Formula	Symmetry	System	Functional	Remark	Result
NaBaV3O9	P-6c2	-	HSE	-	computed direct band gap 4.62 eV; computed Eg (with SOC) 4.59 eV
Ni6CdSnN2	Fm-3m, cubic	-	r²SCAN	-	average volume per atom 11.3 A^3/atom
ScTi2GeN2	P63/mmc, hexagonal	(10-12) slab	r²SCAN	-	γ_surf 1.78 J/m^2
SrYMgTaO6	P21, monoclinic	-	r²SCAN	with a line 87% as strong at 340 cm⁻¹	ν of the most intense IR absorption 280 cm-1
Mn12Tl3Al14	P4/mmm, tetragonal	-	r²SCAN	with most of the surface rearranged	weighted surface energy γ̄ (Wulff shape) 0.57 J/m^2; area fraction of the dominant facet family in the Wulff shape 73 %; Wulff shape flatness 5.08; elongation of the Wulff shape 1; equilibrium morphology sphericity 0.61; energy of formation of a 5 nm nanocrystal -0.118 eV per atom
Cd2TiSn2O8	C2/m, monoclinic	(100) slab	r²SCAN	-	valence band maximum below the vacuum level 5.93 eV
trirutile MgTa2O6	-	-	r²SCAN	-	stabilization energy due to electron self-trapping 0.32 eV; electron polaron level depth (E_CBM − ε_pol) 1.51 eV
CsMo30Sb12P24	Pmm2, orthorhombic	-	r2SCAN+rVV10	-	enthalpy of formation -0.50 eV per atom
WMoN4H4	P-6m2, hexagonal	-	HSE06 with spin-orbit coupling	-	bandgap calculated using HSE06 with SOC 1.82 eV; VBM spin splitting (HSE06) 456 meV; CBM spin splitting (HSE06) 17 meV; valence-band-edge valley splitting calculated with HSE06 456 meV; difference between the minimum direct gap and the fundamental gap (HSE06+SOC) 0.00 eV
YNiTl	Pmma, orthorhombic	(201) slab, spin polarization neglected	r²SCAN	-	γ_surf 1.10 J/m^2
LaBi7Se12	P21/m, monoclinic	-	r2SCAN+rVV10	-	rigidity modulus 17 GPa; elastic modulus 43 GPa
Ba3TiO5	P4/ncc	-	the study of doping limits (r2SCAN, against HSE06's band edges)	-	n-type doping limit below the conduction band minimum -0.01 eV
Hf2Zr5B4N4	R3m, rhombohedral	(0001) slab	r²SCAN	-	γ_surf 2.60 J/m^2
HgTiTeO6	R3, rhombohedral	-	r²SCAN	-	magnetic moment 0.00 μ_B/atom
Li4Zn3S5	I-4m2, tetragonal	-	r²SCAN	-	rigidity modulus 35 GPa; elastic modulus 89 GPa
Ru7RhGe12	P-4, tetragonal	-	r²SCAN	-	mass per unit volume 9.11 g/cm³; formation energy with respect to competing phases 36 meV atom⁻¹; cohesive energy (E_coh) 5.11 eV per atom; N(EF) 0.37 per eV per atom